amorphous phase of In-Ga-Zn-O with 1:3:2 cation stoichiometry, Ga atom (with a share of the trapped electrons; neighbours O at 1.89, 1.89 and 1.94 Å; nearest metal Ga at 2.39 Å; 2.52 Å from the defect) at an O vacancy (charge 0; the missing O was bonded to 3 Ga; nearest metals Ga at 1.6 Å, Ga at 2.5 Å, Zn at 2.6 Å, Ga at 2.6 Å and Ga at 3.3 Å)
functional: DFT-r2SCAN
remark: not checked against measurements; a learned potential made the glass; with the core hole its sign may differ
Ga 1s binding energy shift in the initial-state approximation, relative to the Ga mean in the pristine film: 0.27 eV
Ga 1s binding energy shift in the initial-state approximation, relative to the same atom without the defect: -0.29 eV